{"compound": "(110) Pt3Ru surface", "space_group": "P4/mmm", "system": "7.7 Å thick layer", "method": "DFT (PBEsol)", "work function φ [eV]": 5.56}
{"compound": "cobalt digermanide (CoGe2)", "space_group": "C2/m", "system": "(100) surface, 7.2 Å thick layer", "method": "SOGGA", "remark": "doubtful: it includes the strain energy of another functional's geometry", "γ_surf [J/m^2]": 1.38}
{"compound": "cubic Laves phase lanthanum dialuminide", "space_group": "Fd-3m", "system": "point defect In_Al, 1 out of 16", "method": "HSE06 hybrid DFT", "density of states within about 0.4 eV of the Fermi energy [states/eV per atom]": 0.462}
{"compound": "BaAgBi", "space_group": "P-6m2", "system": "(11-20) surface, 7.3 Å film", "method": "DFT (PBEsol)", "work function φ [eV]": 3.32}
{"compound": "Bi2BaF12", "space_group": "P-1", "system": "2D slab, 1L nanosheet", "method": "HISS", "electron affinity (EA) [eV]": 7.07}
{"compound": "MgGaZn2", "space_group": "P-1", "method": "HSE06 hybrid DFT", "computed energy band gap [eV]": 0.00}
{"compound": "Ni2MnS6", "space_group": "C2/m", "method": "r2SCAN+rVV10", "largest local spin magnetic moment μ_spin [Bohr magnetons]": 3.037}
{"compound": "(110) CrMo2W surface", "space_group": "P4mm", "system": "8.7 Å thick layer", "method": "r2SCAN meta-GGA", "work function φ [eV]": 4.68}
{"compound": "In5Ga2As3Sb4", "space_group": "Cm", "system": "neutral Sb-on-In antisite (site 5 of 5), 42-atom cell", "method": "r2SCAN meta-GGA", "remark": "doubtful", "total spin moment ms of the cell [Bohr magnetons]": 0.445, "largest local spin magnetic moment μ_spin [Bohr magnetons]": 0.112}
{"compound": "Heusler AlCo2Ti", "system": "point defect Re_Al, 1 out of 8", "method": "r2SCAN meta-GGA", "substitution energy E_sub [eV]": 1.64}
{"compound": "(100) Zn4PdPt surface", "space_group": "C2/m", "system": "16.2 Å thick layer", "method": "DFT (PBEsol)", "density of states within about 0.2 eV of the Fermi energy [states/eV per atom]": 0.283}
{"compound": "SnCdAsSb", "space_group": "Cc", "method": "PET-MAD-S 1.6+D3(BJ) (machine-learned potential)", "G_Hill [GPa]": 20.02, "Hill-averaged Young's modulus [GPa]": 52.88, "Hill-averaged Poisson ratio": 0.321, "polycrystalline longitudinal elastic wave velocity vl [km s⁻¹]": 3.634, "vt (polycrystal) [km s⁻¹]": 1.867, "ΘD (elastic) [K]": 198.3}
{"compound": "NbW", "space_group": "Cmmm", "system": "(010) surface, 4.5 Å film", "method": "rMS-RPBEl", "γ_surf [J/m^2]": 2.78}
{"compound": "K2Ca2SbBi", "space_group": "P4mm", "system": "point defect Sb_Bi^{0}, 24-atom simulation cell, with respect to the elemental phases", "method": "r2SCAN+D4", "formation energy E_f [eV]": -0.33}
{"compound": "Au5SiSb", "space_group": "P4/mmm", "system": "point defect Si_i^{0}, 28-atom simulation cell, with respect to the elemental phases", "method": "DFT (PBEsol)", "remark": "doubtful", "formation energy E_f [eV]": 1.61}
{"compound": "(100) Hg2SeTe surface", "space_group": "P-4m2", "system": "20.2 Å thick layer", "method": "HISS+SOC", "ionisation energy [eV]": 5.38}